Computed values

amorphous Co44Fe20Si19B17
functional: r2SCAN
remark: a learned potential made the glass
phonon heat capacity C_v(100 K) in the harmonic approximation: 0.228 J/g·K
phonon heat capacity C_v(150 K) in the harmonic approximation: 0.336 J/g·K
phonon heat capacity C_v(200 K) in the harmonic approximation: 0.404 J/g·K
phonon heat capacity C_v(250 K) in the harmonic approximation: 0.448 J/g·K
phonon heat capacity C_v(300 K) in the harmonic approximation: 0.477 J/g·K
phonon heat capacity C_v(400 K) in the harmonic approximation: 0.511 J/g·K

amorphous Zr54Hf38Ba8 oxide
functional: r2SCAN+rVV10
remark: a learned potential made the glass
phonon heat capacity C_v(500 K) in the harmonic approximation: 0.412 J/g·K
phonon heat capacity C_v(600 K) in the harmonic approximation: 0.425 J/g·K

Co-B-P amorphous alloy (20 at.% B and 6 at.% P, balance Co)
functional: r2SCAN
remark: a learned potential made the glass
phonon heat capacity C_v(500 K) in the harmonic approximation: 0.493 J/g·K
phonon heat capacity C_v(600 K) in the harmonic approximation: 0.501 J/g·K

a-SiMgLaON (28.8 at.% Si, 7 at.% Mg, 3.1 at.% La, 44.6 at.% O and 16.5 at.% N)
functional: r2SCAN+rVV10
remark: a learned potential made the glass
phonon heat capacity C_v(100 K) in the harmonic approximation: 0.220 J/g·K
phonon heat capacity C_v(150 K) in the harmonic approximation: 0.358 J/g·K
phonon heat capacity C_v(200 K) in the harmonic approximation: 0.475 J/g·K
phonon heat capacity C_v(250 K) in the harmonic approximation: 0.573 J/g·K
phonon heat capacity C_v(300 K) in the harmonic approximation: 0.653 J/g·K
phonon heat capacity C_v(400 K) in the harmonic approximation: 0.772 J/g·K

amorphous Si57Al38B5 oxide
functional: r2SCAN+rVV10
remark: a learned potential made the glass
phonon heat capacity C_v(500 K) in the harmonic approximation: 0.995 J/g·K
phonon heat capacity C_v(600 K) in the harmonic approximation: 1.06 J/g·K

amorphous Zr61Nb39 oxide
functional: r2SCAN+rVV10
remark: a learned potential made the glass
phonon heat capacity C_v(100 K) in the harmonic approximation: 0.182 J/g·K
phonon heat capacity C_v(150 K) in the harmonic approximation: 0.286 J/g·K
phonon heat capacity C_v(200 K) in the harmonic approximation: 0.366 J/g·K
phonon heat capacity C_v(250 K) in the harmonic approximation: 0.426 J/g·K
phonon heat capacity C_v(300 K) in the harmonic approximation: 0.469 J/g·K
phonon heat capacity C_v(400 K) in the harmonic approximation: 0.525 J/g·K

amorphous Si89Ca11 oxide
functional: r2SCAN+rVV10
remark: a learned potential made the glass
phonon heat capacity C_v(100 K) in the harmonic approximation: 0.272 J/g·K
phonon heat capacity C_v(150 K) in the harmonic approximation: 0.421 J/g·K
phonon heat capacity C_v(200 K) in the harmonic approximation: 0.544 J/g·K
phonon heat capacity C_v(250 K) in the harmonic approximation: 0.647 J/g·K
phonon heat capacity C_v(300 K) in the harmonic approximation: 0.734 J/g·K
phonon heat capacity C_v(400 K) in the harmonic approximation: 0.865 J/g·K

amorphous zirconium aluminum hafnium oxide (Zr₀.₄₈Al₀.₃₁Hf₀.₂₁O₁.₈₄₅)
functional: r2SCAN+rVV10
remark: a learned potential made the glass
phonon heat capacity C_v(100 K) in the harmonic approximation: 0.159 J/g·K
phonon heat capacity C_v(150 K) in the harmonic approximation: 0.254 J/g·K
phonon heat capacity C_v(200 K) in the harmonic approximation: 0.331 J/g·K
phonon heat capacity C_v(250 K) in the harmonic approximation: 0.390 J/g·K
phonon heat capacity C_v(300 K) in the harmonic approximation: 0.433 J/g·K
phonon heat capacity C_v(400 K) in the harmonic approximation: 0.491 J/g·K